Computed values

| crystal | theory | remark | result |
|---|---|---|---|
| Mo0.25W0.75Te2 on WSe2 | HSE06 with r²SCAN's spin-orbit shift | - | theoretical energy gap of WSe2 1.720 eV; theoretical energy gap of Mo0.25W0.75Te2 1.223 eV |
| 1L Bi2Te3 supported on NiAl (110) | r²SCAN+rVV10 | the sheet didn't stay whole | work per unit area to rigidly separate the interface 1.387 J/m2; vertical separation dz at the interface 2.339 Å; WF of the contact 4.902 eV; VL shift on addition of the two-dimensional layer -0.430 eV |
| PdSi (011) [Pnma]/SrNb2O6 (101) [P21/c] | r²SCAN+rVV10 | this method failed a lab check: work of separation | W_sep 1.47 J/m2 |
| P63/mmc ScTe(10-13) on C2/m CuAl(001) | r²SCAN+rVV10 | - | W_sep 2.18 J/m2; closest atomic contact across the interface 2.60 Å; contact potential difference V_CPD -1.17 eV |
| film of Pd (111) on LiCl (110) | r²SCAN+rVV10 | this method failed a lab check: a work of adhesion's change between two substrates | W_sep 0.75 J/m2; work of adhesion (limited to the metal's work of cohesion) 0.75 J/m2; angle of contact 127 degrees |
| Ta2Si on Si(111), with segregated Ga | r²SCAN with HSE06 band edges | this method failed its lab check | Ec − EF at the interface 0.55 eV; EF − Ev at the interface 0.56 eV |
| ScPt (110) [Pm-3m]/PtSb (10-10) [P63/mmc] | r²SCAN+rVV10 | - | W_sep 2.09 J/m2; closest atomic contact across the interface 2.59 Å; contact potential difference V_CPD -0.91 eV |
| Pt on BeTe(110) | r²SCAN with HSE06 band edges | this method failed a lab check: a barrier's change between two contacts on one III–V crystal; this method failed a lab check: a barrier's change between two nitrides or other such compounds on Si or Ge | Ec − EF at the interface 2.09 eV; EF − Ev at the interface 0.32 eV |
| NbRh/ZnO (0001) Schottky contact | r2SCAN meta-GGA | - | interface energy per unit area -1.49 J/m2 |
| Fm-3m HoAs(100) on R-3m Al4C3(0001) | r²SCAN+rVV10 with HSE06 band edges | this method failed a lab check: a barrier's change between two metals on one substrate; 4f levels left out | Ec − EF at the interface 1.20 eV; EF − Ev at the interface 0.94 eV |
| a-Ti0.6Tb0.4O1.8 on GaN | dielectric-dependent PBE0 | a learned potential made the glass; 4f levels left out | theoretical insulator bandgap Eg 5.146 eV |
| Zr2InN (0001) [P63/mmc]/LaYO3 (100) [Pnma] | r²SCAN+rVV10 | this method failed a lab check: work of separation | W_sep 2.15 J/m2 |
| P63/mmc Ti2AlC(0001) on F-43m SiGe(110) | r²SCAN+rVV10 with HSE06 band edges | this method failed a lab check: a barrier's change between two metals on one substrate | Ec − EF at the interface 0.66 eV; EF − Ev at the interface 0.35 eV |
| β-Al1.25In0.25Ga0.5O3/β-Al0.25Ga1.75O3 on β-Al1.25In0.25Ga0.5O3(001) | a dielectric-dependent hybrid + spin-orbit coupling | this method failed a lab check: barrier for holes | VBO (β-Al1.25In0.25Ga0.5O3 − β-Al0.25Ga1.75O3) -0.182 eV |
| ZnTe (110) [F-43m]/CdZnTe2 (100) [P-4m2] [zincblende (110)] interface, fit 4 | HSE06 hybrid DFT | this method missed its lab check | VBO (ZnTe − CdZnTe2) -0.33 eV; CBO (ZnTe − CdZnTe2) 0.18 eV |
| ZrNi/AlP (001) Schottky contact | r²SCAN with HSE06 band edges | this method failed its lab check | Ec − EF at the interface 0.61 eV; EF − Ev at the interface 1.64 eV |